formula, space group, theory, average DOS within approximately ±0.4 eV of the Fermi level [states/eV per atom], electron spin polarization in an energy window around E_F [%], largest single-site spin moment (m_max) [μ_B]
WTiS2Te2, P-6m2, vdW-DF-C09, 0.496, 10.72, 0.394